- Ga2Ru3Ta3 (#160): PET-MAD-S 1.6 (machine-learned potential) minimum optical phonon frequency ω_min at the Γ point (imaginary modes negative) 84.37 cm^-1
- Mg3Hg2S4Se (#119): PET-MAD-S 1.6 (machine-learned potential) minimum optical phonon frequency ω_min at the Γ point (imaginary modes negative) 25.49 cm^-1
- Al4Mg4Cr3 (#8): PET-OMat-S (machine-learned potential) minimum optical phonon frequency ω_min at the Γ point (imaginary modes negative) 88.32 cm^-1
- C4H14F2CoN2O6 (#14): r2SCAN minimum optical phonon frequency ω_min at the Γ point (imaginary modes negative) 54.44 cm^-1
- Cu4AgAl2 (#160): EAM (force field) minimum optical phonon frequency ω_min at the Γ point (imaginary modes negative) 37.54 cm^-1
- Zn3Hg3S4Te2 (#156): PET-OMat-S (machine-learned potential) minimum optical phonon frequency ω_min at the Γ point (imaginary modes negative) 12.65 cm^-1
- InAlCdS2Te2 (#5): PET-OMat-S (machine-learned potential) minimum optical phonon frequency ω_min at the Γ point (imaginary modes negative) 47.56 cm^-1
- Ru5Nb3Ti2 (#123): HSE06 minimum optical phonon frequency ω_min at the Γ point (imaginary modes negative) -117.8 cm^-1
- In2GaAl2P5 (I-4m2): MACE-MPA-0 (machine-learned potential) minimum optical phonon frequency ω_min at the Γ point (imaginary modes negative) 60.10 cm^-1
- InZnPt2Mg2 (#115): MACE-MPA-0 (machine-learned potential) minimum optical phonon frequency ω_min at the Γ point (imaginary modes negative) 61.22 cm^-1
- Hf3Ta2N5 (C2/m): PET-OMAD-S (machine-learned potential) minimum optical phonon frequency ω_min at the Γ point (imaginary modes negative) 70.80 cm^-1
- ordered Si0.5Ge0.25Sn0.25 (#25): PET-OMAD-S (machine-learned potential) minimum optical phonon frequency ω_min at the Γ point (imaginary modes negative) 69.66 cm^-1
- Ag6AlIn3 (Cm): PET-OMAD-S (machine-learned potential) minimum optical phonon frequency ω_min at the Γ point (imaginary modes negative) 53.77 cm^-1
- Bi2Ni2Pd2Zr3As2 (#6): PET-OMat-S (machine-learned potential) minimum optical phonon frequency ω_min at the Γ point (imaginary modes negative) 57.56 cm^-1
- V4Mn3 (R-3m): MACE-MPA-0 (machine-learned potential) minimum optical phonon frequency ω_min at the Γ point (imaginary modes negative) 178.0 cm^-1
- HgCd7S7Se (#160): SevenNet-l3i5 (machine-learned potential) minimum optical phonon frequency ω_min at the Γ point (imaginary modes negative) 17.20 cm^-1